{"compound": "(013) Al₂Ag₆Mg surface", "space_group": "Immm, no. 71", "method": "the study of adsorption in HSE06+D4 (starting from r²SCAN's structures)", "O* adsorption energy ΔE_ads (hybrid DFT, HSE06+D4) [eV]": -0.87}